Calculated properties

Task: estimate the DFT-r2SCAN result for a neutral titanium antisite on the hafnium site (Ti_Hf) (site 1 of 3) in Hf3Ti5Si8 in Pm, #6 (32-site supercell).
Answer: mean outward shift of the defect site's first shell of neighbours -0.041 Å and largest shift of a host atom 0.051 Å

Task: estimate the DFT-r2SCAN result for a neutral missing nitrogen atom (Va_N) (next to 3 V and 3 Zr) in HfZr2V2N5 in R-3m, #166 (40-site supercell) (remark: doubtful).
Answer: mean outward shift of the defect site's first shell of neighbours 0.053 Å and largest shift of a host atom 0.081 Å

Task: estimate the DFT-r2SCAN result for a neutral missing carbon atom (V_C) (next to 3 Mo, 2 Nb and 1 Ti) in TiMo2NbC4 in P-1, #2 (32-site supercell).
Answer: mean outward shift of the defect site's first shell of neighbours 0.104 Å and largest shift of a host atom 0.143 Å

Task: estimate the DFT-r2SCAN result for a neutral missing ruthenium atom (V_Ru) in TiNbWRu in Pmmm, #47 (32-site supercell).
Answer: mean outward shift of the defect site's first shell of neighbours -0.043 Å and largest shift of a host atom 0.066 Å